DFT results

Within r2SCAN ΔSCF, S on Si's site next to interstitial Ni in diamond cubic Si (space group Fd-3m) (charge +2, atom: S with 1 Ni at 2.16 Å and 3 Si at 2.31 to 2.55 Å, part of the defect) (remark: such values missed their lab check, which had only other elements; one k-point can split like atoms by about 0.3 eV) is found to have a S 2p BE shift due to initial-state effects, relative to the S-on-Si defect at q = 0 of 0.88 eV.